Simulation summary

bixbyite-type Al2O3; GGA-PBEsol; electron effective mass 0.38 mₑ
HfSnSi2O8 in #156, with the lattice vectors of SnGeSi2O8; GGA-PBE; electron effective mass 0.71 mₑ
ordered Ga0.5Al0.5P in #160; PBEsol+SOC (remark: doubtful: the k-points may have missed a band edge, or a crossing of bands); electron effective mass 0.39 mₑ
ordered W0.5Mo0.5Se2, nanosheet; GGA-PBE (remark: doubtful); electron effective mass 0.67 mₑ